Computed values

Crystal & Case & Functional & Result \\
\hline
third intermediate, HF(aq) cleavage of Ge-O in Ge(OH)-OGeOH (cluster model of GeO) & 3 further explicit waters, etchant at 1 mol/L, associative path; at this point: adduct & ωB97M-V/SMD//B3LYP-D4 & Ge(central)–O(leaving) Wiberg index 0.52; IAO partial charge of the central Ge 0.91 e; leaving-oxygen IAO charge -0.76 e; Wiberg bond order of the new Ge–F bond 0.58 \\
the first transition state in the aqueous cleavage of the Ge-O bond of Ge(OH)3-OH by OH⁻ & 3 further explicit waters, etchant at 1 mol/L, associative path; at this point: Ge-O forms and H transfer & ωB97M-V/SMD//B3LYP-D4 & Ge(central)–O(leaving) Wiberg index 0.72; IAO partial charge of the central Ge 1.71 e; leaving-oxygen IAO charge -0.89 e; forming-bond Ge–O Wiberg index 0.29 \\